We ran DFT-PBEsol on CaMgGe2Si2 (R3m, rhombohedral) (-1.5% [1-100] uniaxial strain) and found that its average DOS within approximately ±0.2 eV of the Fermi level is 0.213 states/eV per atom, its strain energy Es is 1.476 meV per atom and its uniaxial normal stress (compression negative) is -1.504 GPa.

We ran DFT-PBE on omeiite (OsAs2) (Pnnm) and found that its bulk modulus B0 is 165 GPa.

When AlV2O4 (Fd-3m, cubic) (starting from the Fd-3m phase) is calculated with hybrid DFT (HSE06), the magnetic moment is 0.71 μ_B/atom.

When a 2D slab of ZrPtS4 is calculated with DFT-PBE, the IP is 6.07 eV.

We ran DFT-PBE on Ga6AlP7 (R3m, rhombohedral) (remark: doubtful) and found that its electron effective mass is 0.30 m₀.

When TaNbP2 (R-3m) is calculated with MACE-MPA-0 (machine-learned potential), the Hill shear modulus is 84.53 GPa, the E_Hill is 217.9 GPa, the elastic stiffness c11 is 266.7 GPa, the elastic stiffness c12 is 87.26 GPa, the elastic stiffness c13 is 147.6 GPa and the elastic stiffness c33 is 261.4 GPa.

When InS (R3m) is calculated with PBE+D3, the calculated lowest direct bandgap is 0.659 eV. As measured, InS (β, orthorhombic) has a smallest direct gap of 2.58 eV.

We ran DFT-PBEsol on ordered Cd0.5Zn0.5O (R3m, rhombohedral) and found that its ΔHf is -1.20 eV per atom.

When wurtzite AlN (P6_3mc, hexagonal) is calculated with DFT-PBE, the Hill shear modulus is 122.7 GPa, the E_Hill is 302.6 GPa, the elastic stiffness c11 is 370.9 GPa, the elastic stiffness c12 is 121.2 GPa and the elastic stiffness c13 is 92.29 GPa. In experiments on AlN (P63mc), the shear modulus is 137 GPa (ceramic, 298 K, hot-pressed), the Young's modulus is 330 GPa (hexagonal), the C11 is 411 GPa (wurtzite, single crystal, Brillouin scattering), the C12 is 149 GPa (wurtzite, 298 K) and the C13 is 99 GPa (wurtzite, 298 K).

We ran PET-OMAD-S (machine-learned potential) on Cu2HgBr4 (I-42m, tetragonal) and found that its softest optical mode frequency at q = 0 (negative if unstable) is 31.85 1/cm.

We ran DFT-PBEsol on TiRuFe2O6 (R3, rhombohedral) and found that its ΔHf is -1.79 eV per atom.

When InBN2 (P3m1) is calculated with GW (G0W0@PBE), the calculated lowest direct bandgap is 1.652 eV.

We ran DFT-PBEsol on B2 W0.5Mo0.5 (-4.5% [111] uniaxial strain) and found that its softest optical mode frequency at q = 0 (negative if unstable) is 180.0 1/cm.

When SnGeSi2O8 (Pmmm) is calculated with rSCAN, the atomic volume is 9.3 Å^3/atom.

We ran DFT (r2SCAN) on Cs4Co2O5 (C2/c) and found that its maximum local spin moment is 2.810 μ_B.

When a 2D slab of BiSbI6 (+1.6% in-plane biaxial strain) is calculated with hybrid DFT (HSE06), the IP is 6.72 eV.